Calculated properties

With r2SCAN meta-GGA, we obtain for Be4 Li1 in I4/m, No. 87 a calculated energy gap of 0.00 eV.

Calculations on P1 S4 Tl1 in I$\bar{4}$, No. 82 with DD-r²SCANH with spin-orbit coupling yield a calculated energy gap of 2.55 eV.